First-principles data

| Formula | System | Method | Remark | Result |
|---|---|---|---|---|
| InGaZnO4 (amorphous) | In atom (neighbours O at 2.02, 2.02, 2.10 and 2.21 Å; H at 2.12 Å; nearest metal Zn at 2.93 Å; 2.12 Å from the defect) at an O vacancy holding two H (charge +1; as two H on metals; the missing O was bonded to 2 In, 1 Ga and 1 Zn; nearest metals In at 2.1 Å, Zn at 2.2 Å, Ga at 2.3 Å, In at 2.7 Å and Zn at 3.1 Å) | r2SCAN | a learned potential made the glass; the structure isn't a minimum in HSE06; this method's Ga and In couplings were 30 to 70% too small in two measured radicals; the isotropic part lacks core polarization; this form is never the stable one in HSE06 | ¹¹⁵In Fermi contact hyperfine coupling -139 MHz; principal hyperfine parameter Aii of ¹¹⁵In (smallest in magnitude) -124 MHz; second-strongest principal hyperfine coupling to the indium-115 nucleus -145 MHz; largest-magnitude principal value of the ¹¹⁵In hyperfine tensor -147 MHz |
| cubic BP | La substituting for B, charge q = 0, with off-site relaxation of La | PBEsol (partly with r²SCAN force constants) + T-matrix and Boltzmann transport | the same calculation in r2SCAN missed its lab check; from a small supercell, whose images affect the defect strongly; the force constants are rough | 300 K lattice thermal conductivity at a defect density of 1E17 cm-3 481 W/m·K; lattice component of the thermal conductivity at room temperature with 1 × 10¹⁸ defects per cm³ 433 W/m·K; phonon contribution to the thermal conductivity at room temperature with 1 × 10¹⁹ defects per cm³ 276 W/m·K; lattice heat conductivity for 1 × 10²⁰ defects per cubic centimetre at room temperature 87.0 W/m·K |
| gas-phase dissociation YCl3(NCMe)⁻ → YCl3⁻ + MeCN | NCMe: acetonitrile | ωB97M-V//ωB97X-D3(BJ) | not checked against measurements | ΔE_diss(0 K) 1.20 eV |
| a-Si3N4 surface bearing 4.3 NH2 groups and 4.3 NH groups per nm² | reaction Mo(CO)6 → Mo(CO)5* + CO at a full inhibitor layer of trichloro(propyl)silane (bound by Si(nPr)Cl3 + H* → SiC3H7Cl2* + HCl; 2.6 per nm²), 1.16 nm² supercell, gas pressure 10 Pa | transition-state theory on rev-vdW-DF2//r²SCAN+rVV10 | not checked against measurements; its edge-sharing tetrahedra may be unusually reactive; one patch of a glass that a learned potential made; the slab has a lower form; with estimated vibrations | Arrhenius activation energy for reaction from the adsorbed state (250 °C) 2.51 eV; log10 of the rate constant from the adsorbed state in s⁻¹ at 250 °C -12.0; log10(k_rev/s⁻¹) at 250 °C 4.9; decadic logarithm of the reaction probability per incident molecule at 250 °C -24.4 |